Simulation summary

1. C in place of one Si atom in the top plane of the Si-terminated tetragonal WSi2(112) surface, C relaxes off the site: rev-vdW-DF2 d_min(C–W) 2.36 Å